We ran r2SCAN+rVV10 on the (110) facet of monoclinic HgCu$_2$GeTe$_3$S in Cm (Te-terminated, with Cu beneath) and found that its workfunction is 5.44 eV.

We ran DFT (r2SCAN) on the (001) facet of tetragonal OsCoSr$_2$O$_6$ in I4/m (Sr$_2$O$_2$-terminated, with CoOsO$_4$ beneath) and found that its workfunction is 2.90 eV.

When the (001) surface of YHfAu4 in P4/mmm (ending in half a plane of Au over Y) is calculated with DFT (r2SCAN), the workfunction is 4.15 eV.

When the (101) facet of tetragonal Nb$_4$BaO$_6$ in P4/mmm (terminated by a half-occupied layer of NbO$_2$, with NbO$_2$ and BaNb beneath) is calculated with DFT (r2SCAN), the workfunction is 3.03 eV.

We ran DFT (r2SCAN) on the (010) facet of orthorhombic V$_3$GeC in Cmcm (Ge-terminated, with Ge beneath) and found that its workfunction is 4.96 eV.

We ran DFT (r2SCAN) on the (001) facet of orthorhombic CrV$_{12}$Si$_3$ in Pmmm (terminated by a half-occupied layer of V, with V$_2$Si and V beneath) and found that its workfunction is 3.76 eV.

We ran DFT (r2SCAN) on the (001) facet of tetragonal Sc$_4$CON$_2$ in I4/mmm (Sc$_2$CO-terminated, with Sc$_2$N$_2$ beneath) and found that its workfunction is 3.44 eV.

We ran DFT (r2SCAN) on the (111) facet of B2 RhMn (Mn-terminated, with Rh beneath) and found that its workfunction is 3.95 eV.

When the (0001) facet of hexagonal SnCu$_3$ in P6$_3$/mmc (SnCu3-terminated, with SnCu3 beneath) is calculated with DFT (r2SCAN), the workfunction is 4.65 eV.

We ran DFT (r2SCAN) on the (101) surface of Nb4FeSi in P4/mcc (ending in 2 Nb over FeSi) and found that its workfunction is 4.04 eV.

We ran DFT (r2SCAN) on the (101) facet of tetragonal Sn$_2$Cu$_4$Sr in I4/mcm (Cu-terminated, with Sn beneath) and found that its workfunction is 3.86 eV.

When the (10$\bar{1}$1) facet of hexagonal Laves phase Be$_2$Mo (terminated by a half-occupied layer of Mo, with 2 Be beneath) is calculated with DFT (r2SCAN), the workfunction is 4.33 eV.

We ran DFT (r2SCAN) on the (0001) facet of hexagonal Al$_3$FeLa$_3$Ge$_2$ in P$\bar{6}$2m (La$_3$Fe-terminated, with Al$_3$Ge$_2$ beneath) and found that its workfunction is 2.92 eV.

When the (10$\bar{1}$0) facet of hexagonal Rh$_3$CaB$_2$ in P6/mmm (B-terminated, with 2 Rh beneath) is calculated with DFT (r2SCAN), the workfunction is 5.19 eV.

Experiment gives TiB2 (P6/mmm) a work function of 3.95 eV (Richardson constant A = 35 A/cm2/K2, thermionic emission). We ran DFT (r2SCAN) on the (0001) surface of AlB2-type TiB2 in P6/mmm (ending in Ti over 2 B) and found that its workfunction is 4.82 eV.

We ran DFT (r2SCAN) on the (01$\bar{1}$8) facet of rhombohedral NbHf$_3$C$_2$N$_2$ in R$\bar{3}$m (NbHf3C2N2-terminated, with NbHf3C2N2 beneath) and found that its workfunction is 2.69 eV.

We ran DFT (r2SCAN) on the (001) facet of tetragonal V$_2$O$_5$P in I4$_1$/amd (terminated by a half-occupied layer of V, with 2 O beneath) and found that its workfunction is 3.73 eV.

We ran DFT (r2SCAN) on the (110) facet of cubic Pd$_3$YS$_4$ in Pm$\bar{3}$n (terminated by a half-occupied layer of PdS$_2$, with Pd beneath) and found that its workfunction is 5.33 eV.

When the (010) facet of orthorhombic Al$_2$Fe$_3$Si$_4$ in Cmcm (Si-terminated, with 2 Al beneath) is calculated with DFT (r2SCAN), the workfunction is 3.90 eV.

When the (211) facet of tetragonal Cu$_2$LuO$_4$ in I4$_1$/a (O-terminated, with LuO$_2$ beneath) is calculated with DFT (r2SCAN), the workfunction is 5.25 eV.

We ran DFT (r2SCAN) on the (0001) facet of rhombohedral ordered Zr$_{0.5}$Ti$_{0.5}$N in R$\bar{3}$m (terminated by a half-occupied layer of Zr, with N beneath) and found that its workfunction is 3.90 eV.

When the (001) surface of Y6MgIn5 in Cmmm (ending in 3 Y over 3 In) is calculated with DFT (r2SCAN), the workfunction is 3.30 eV.

When the (10-1) surface of Sc6SiTe5 in C2/m (ending in Sc over Sc4SiTe5) is calculated with DFT (r2SCAN), the workfunction is 3.45 eV.

When the (20-1) surface of Mn2NbSe6 in C2/m (ending in 2 Se over Se) is calculated with r2SCAN+rVV10, the workfunction is 5.24 eV.